Simulation summary

With harmonic transition-state theory on r2SCAN+rVV10//rev-vdW-DF2, we obtain for cyclo[C(CHCH)CCHCHCH]* → cyclo[C(CHC)CCHCHCH]* + H* on Rh(211) (remark: the same calculation in rev-vdW-DF2 missed its lab check on barriers; the slab's lower magnetic state isn't used) a log10 of the forward rate constant in s⁻¹ (200 °C) of 7.9, a log10 of the forward rate constant in s⁻¹ (300 °C) of 8.8, a log10 of the forward rate constant in s⁻¹ (400 °C) of 9.5 and a log10 of the backward rate constant in s⁻¹ (300 °C, per site at unit coverages) of 6.4.
Calculations on AlH2Br* → AlHBr* + H* on Mo(110) with harmonic transition-state theory on optB88-vdW//rev-vdW-DF2 (remark: the same calculation in rev-vdW-DF2 missed its lab check on barriers) yield a log10 of the forward rate constant in s⁻¹ (200 °C) of 12.6, a log10 of the forward rate constant in s⁻¹ (300 °C) of 12.7, a log10 of the forward rate constant in s⁻¹ (400 °C) of 12.7 and a log10 of the reaction probability per collision from the gas (300 °C) of 0.0.
With harmonic transition-state theory on RPBE//rev-vdW-DF2, we obtain for the reaction Ru(C2H5)Cp(CO)* → Ru(C2H5)(Cp)* + CO* on Ru(0001) a log10 of the forward rate constant in s⁻¹ (200 °C) of 13.0, a log10 of the forward rate constant in s⁻¹ (300 °C) of 13.1, a log10 of the forward rate constant in s⁻¹ (400 °C) of 13.1 and a log10 of the backward rate constant in s⁻¹ (300 °C, per site at unit coverages) of 7.9.
With harmonic transition-state theory on r2SCAN+rVV10//rev-vdW-DF2, we obtain for cyclo[CH(CH3)CH2CH2CH2CH2]* → cyclo[C(CH3)CH2CH2CH2CH2]* + H* on Ir(211) (remark: the same calculation in rev-vdW-DF2 missed its lab check on barriers) a log10 of the forward rate constant in s⁻¹ (200 °C) of 11.2, a log10 of the forward rate constant in s⁻¹ (300 °C) of 11.3, a log10 of the forward rate constant in s⁻¹ (400 °C) of 11.4, a log10 of the backward rate constant in s⁻¹ (300 °C, per site at unit coverages) of 3.5 and a log10 of the reaction probability per collision from the gas (300 °C) of 0.0.